{"compound": "clean Cu(111)", "system": "benzaldehyde adsorbed, slab cell with a surface area of 0.88 nm²", "method": "optB88-vdW//r2SCAN+rVV10", "remark": "not checked against measurements", "E_ads of the molecule (negative = bound) [eV]": -0.39}
{"compound": "amorphous SiO2 with an OH coverage of 4.1 nm⁻²", "system": "etch step (*O)2Si(OH)2 + HCl(g) → (*O)2SiCl(OH) + H2O(g) (HCl replacing OH), initial Si site coordination: 4 O at 1.60/1.63/1.64/1.64 Å, A_cell = 1.45 nm²", "method": "HSE06-D3(BJ)//r2SCAN+rVV10", "remark": "r2SCAN+rVV10 missed its lab check on barriers; one patch of a glass that a learned potential made; one site of one small amorphous model; the surface is metastable, as it has a lower form", "activation energy from the adsorbed state [eV]": 0.90, "saddle-point energy relative to the separated reactants [eV]": 0.54, "reverse reaction barrier with the products still adsorbed [eV]": 0.25}
{"compound": "CH4 adsorbed on Si(111), with one CH3 on each top Si atom", "system": "coverage 0.87 per nm², intact", "method": "RPBE-D3//r2SCAN+rVV10", "remark": "not checked against measurements", "Ead (negative values indicate attraction to the surface) [eV]": -0.11}
{"compound": "InP", "system": "vacant In site, charge 0, spin 1/2, about Cs symmetry, nucleus: In with 4 P at 2.56 to 2.57 Å, 4.36 Å from the atom with the most spin, mean of 2 alike", "method": "r2SCAN on HSE06 geometries", "remark": "a lower, rearranged state exists; the state is in doubt", "Voronoi spin population of the atom [electrons]": 0.020}